First-principles data

formula & symmetry & case & functional & nearest Cl–Ti separation [Å] & Cl offset from the nearest ideal Ti position [Å] \\
\hline
Ti5Si3 (pentatitanium trisilicide) & P63/mcm, #193 & chlorine interstitial, Cl at its preferred site, with 6 Ti in its coordination shell & r²SCAN & 2.39 & 2.26 \\